DFT results

Task: estimate the r2SCAN result for K2Mg(H2P2O7)2·2H2O (space group P-1).
Answer: elastic modulus c11 66.7 GPa, elastic modulus c12 11.0 GPa, elastic modulus c13 3.6 GPa, elastic modulus c22 54.9 GPa, elastic modulus c23 15.8 GPa and elastic modulus c33 53.4 GPa